Simulation summary

DFT-LDA predicts that SnCdSSe in P4/mmm, No. 123 has a DOS near EF (about ±0.4 eV) of 0.169 states/eV per atom and a largest normal-mode wavenumber at the simulation cell's Brillouin-zone center of 237.3 cm-1. DFT (r2SCAN) predicts that the Ru-Fe-Pd compound RuFe2Pd in P4/mmm, No. 123 (remark: doubtful) has a DOS near EF (about ±0.4 eV) of 0.556 states/eV per atom and a largest local magnetic moment (spin contribution) of 3.455 μB. DFT-LDA gives the lithium gold antimonide LiAuSb in F-43m, No. 216 a DOS near EF (about ±0.4 eV) of 0.392 states/eV per atom. SCAN gives the tungsten molybdenum selenide W2MoSe9 in P-3m1, No. 164 a DOS near EF (about ±0.4 eV) of 0.729 states/eV per atom. vdW-DF-cx gives the tantalum tin platinum telluride TaSnPt2Te8 in P2/m, No. 10 (+1.5% biaxial strain in the (001) plane) a DOS near EF (about ±0.4 eV) of 0.557 states/eV per atom. DFT (r2SCAN) predicts that K4Ga4SSe7 in P3m1 has a DOS near EF (about ±0.4 eV) of 0.927 states/eV per atom. AM05 predicts that the tantalum niobium vanadium nitride Ta4NbVN6 in P-6, No. 174 (at 7.5 GPa) has a DOS near EF (about ±0.4 eV) of 0.195 states/eV per atom. DFT-LDA gives FeSbS4 in Cm (+2.25% shear strain between [010] and [001]) a DOS near EF (about ±0.4 eV) of 0.779 states/eV per atom and a largest local magnetic moment (spin contribution) of 1.639 μB. DFT (r2SCAN) predicts that TaTi2SnSe8 in P2/m (remark: doubtful) has a DOS near EF (about ±0.4 eV) of 0.295 states/eV per atom. PBE+D3(BJ) predicts that the zirconium platinum selenide ZrPt3Se8 in P2/m, No. 10 (+0.8% biaxial strain in the (001) plane) has a DOS near EF (about ±0.4 eV) of 0.268 states/eV per atom, a strain energy of 1.133 meV/atom and a direction-averaged in-plane stress σip (positive for tension) of 1.023 GPa. SCAN gives Zr2S3Te in Pmn21 (remark: doubtful) a DOS near EF (about ±0.4 eV) of 0.274 states/eV per atom. WC predicts that the tungsten titanium oxide WTi3O8 in Cmmm, No. 65 has a DOS near EF (about ±0.4 eV) of 0.488 states/eV per atom. DFT-LDA predicts that GeInGa3Te7 in P3m1, No. 156 has a DOS near EF (about ±0.4 eV) of 0.413 states/eV per atom. PBE+D3(BJ) predicts that TaW2MoSe8 in Pmm2 (+1% biaxial strain in the (010) plane) (remark: doubtful) has a DOS near EF (about ±0.4 eV) of 0.255 states/eV per atom. DFT (r2SCAN) gives the Mn-Fe-Pd-Ni compound MnFe2Pd4Ni5 in Pmm2, No. 25 (+2% biaxial strain in the (001) plane) a DOS near EF (about ±0.4 eV) of 0.559 states/eV per atom, a DOS spin polarization near EF of -51.64 % and a largest local magnetic moment (spin contribution) of 3.802 μB. DFT (r2SCAN) gives Sn2Si4CGe5 in Cm (at 2 GPa) a DOS near EF (about ±0.4 eV) of 0.099 states/eV per atom.